DFT results

B4 ZnO, technetium on the zinc site, charge +1, spin 2, about Cs symmetry, nucleus: Tc with 5 O at 2.05 to 2.19 Å, part of the defect and with the most spin
functional: HSE06
remark: not checked against measurements
eQV_zz/h for the technetium-99 nucleus: -24.3 MHz
asymmetry parameter of the electric-field-gradient (EFG) tensor: 0.45

alpha-Al2O3 (space group R-3c), Tc on Al's site, charge +3, spin 1/2, about C1 symmetry, nucleus: Tc with 6 O at 1.76 to 1.97 Å, part of the defect and with the most spin
functional: r²SCAN on HSE06 geometries
remark: not checked against measurements
eQV_zz/h for the technetium-99 nucleus: -34.1 MHz